First-principles data

According to r²SCAN, Sc8O (space group #164) has a direction-averaged CLTE at 300 K (full QHA with r2SCAN) of 11.6 ppm/°C and an absolute ratio of negative- to positive-Grüneisen mode contributions to thermal expansion at 300 K, calculated with r²SCAN of 0.00 %.